Crystal, Symmetry, Functional, Magnetic moment per atom [μB per atom]
Co6LaCa5N6, C222, r2SCAN, 0.00
FeTaB, Pnma, r2SCAN, 0.64
B2O3, R-3c, r2SCAN, 0.00
CuAgBaGeSe4, I-4, r²SCAN+rVV10, 0.00
GaInAg2Se4, I-4, r²SCAN+rVV10, 0.00
Mg3Mo2O6, C2/m, r²SCAN+U, 0.00
In2NiO5, Cmcm, r²SCAN+U, 0.00
Na2W4O13, P21, r2SCAN, 0.00